DFT results

| Formula | Space group | Case | Theory | Volume [Å³/atom] |
|---|---|---|---|---|
| Nb$_2$SiC | P4/mmm | -2% biaxial strain in the (001) plane | MACE-MPA-0 (machine-learned potential) | 13.5 |